Computed values

gaseous SnH2(OMe), name: dihydrido(methoxo)tin by binary-encounter-Bethe (BEB) theory on G0W0 levels//ωB97X-D3(BJ) (remark: not checked against measurements) -> Maxwellian EII rate coefficient at kT_e = 2 eV 3.8e-16 m³/s, Maxwellian EII rate coefficient at kT_e = 3 eV 2.7e-15 m³/s, Maxwellian EII rate coefficient at kT_e = 5 eV 1.6e-14 m³/s, Maxwellian EII rate coefficient at kT_e = 10 eV 7.6e-14 m³/s